formula & space group & system & theory & remark & result & experiment \\
\hline
Bi2Al4O9 & Pbam & Ru substituting for Bi, 1 in 4 & LDA+SOC & - & total magnetic moment per cell 0.915 μ_B; largest single-site spin moment (m_max) 0.650 μ_B; maximum on-site orbital magnetic moment (absolute value) 0.519 μ_B & - \\
Na2Li2PbSb2 & - & (10-11) film, about 8 Å thick (on the ordered crystal's own axes), with Ag for the outermost Li & GGA-PBEsol & - & mean NN distance 2.825 Å; vertical distance between the top and bottom atoms 6.198 Å; nearest-neighbor distance between a substituted site and the rest of the film 2.660 Å & - \\
SnHgK₂Se₄ & I4̄2m & bismuth replacing mercury (Bi_{Hg}), on 1 of 4 sublattice sites & mBEEF & - & computed widest band gap in the vicinity of the Fermi level 1.393 eV & undoped SnHgK2Se4 (tetragonal): band gap 2.01 eV \\
trirutile zinc tantalate & - & - & MS0 & doubtful: it includes the strain energy of another functional's geometry & formation energy from the elements -2.63 eV atom⁻¹ & - \\